Computed values

We ran rev-vdW-DF2 on the Ru(0001) surface reaction H* + AlF* → HF* + Al* (remark: this method puts whole depositions too far uphill) and found that its ΔE of reaction with adsorbates at infinite separation is 2.43 eV.

When the Mo(110) surface reaction H* + AlCl* → HCl* + Al* is calculated with optB88-vdW//rev-vdW-DF2 (remark: this method puts whole depositions too far uphill), the ΔE of reaction with adsorbates at infinite separation is 2.16 eV.